formula  symmetry  system  method  WF [eV]
strontium ruthenium rhodium phosphide (SrRuRhP2)  I-4m2  (100) slab, film 7.9 angstroms in thickness  GGA-PBEsol  4.31
Rh3In  Pmmn  (001) surface, 9.5 Å film  GGA-PBEsol  4.67
ScSbSe  P4/nmm  (110) slab, film 13.4 angstroms in thickness  r2SCAN+rVV10  3.94
hafnium tin antimonide (Hf5SnSb2)  I4/mcm  (101) slab, film 12.5 angstroms in thickness  vdW-DF-C09  3.73
MgLaY  I4mm  (100) surface, 5.6 Å film  r²SCAN  2.87
Pd2Au2Ag3  C2/m  (110) surface, 7.3 Å film  LDA  5.28
Ba-Pd-Ag compound BaPd2Ag4  I4/mmm  (100) slab, film 10.5 angstroms in thickness  r2SCAN+SOC  3.55
titanium ruthenium silicide (TiRu2Si)  -  slab cut parallel to the (110) plane, approx. thickness 15 Å, Ge instead of the outermost Si  HSE  4.21
Sc-Pd-Ag-Ga compound ScPd2AgGa2  P-3m1  (10-10) slab, film 7.6 angstroms in thickness  OFR2  4.50
hafnium titanium iridium oxide (Hf2TiIrO8)  -  slab cut parallel to the (010) plane, film thickness ca. 10 Å, Miller indices {110} in the underlying tetragonal lattice, S substitution at the outermost O positions  GGA-PBEsol  5.69
Ta-Mo compound Ta5Mo  Cmmm  (010) slab, film 13.8 angstroms in thickness  HISS  5.01
Ti3Sb  I4/mcm  (101) surface, 9.3 Å film  r²SCAN  3.65
ZrCoZn  P-62m  (10-10) surface, 17.6 Å film  GGA-PBEsol  3.81
Y2CoZn  P4/mmm  (110) surface, 4.8 Å film  r²SCAN  3.22
Ti-Nb-Ga compound TiNb2Ga2  P4/mbm  (100) slab, film 13.6 angstroms in thickness  GGA-PBEsol  3.99
Nb-W-Mo compound Nb3WMo6  P21/m  (010) slab, film 4.5 angstroms in thickness  HSE  4.43